DFT results

formula	symmetry	method	remark	result
tetragonal RuCoPtSi<sub>6</sub>	I4mm, tetragonal	PBE	-	ΔE<sub>f</sub> -0.40 eV atom⁻¹
BaSc2Si2	P4mm	PBE	doubtful	conduction-band effective mass 2.43 m0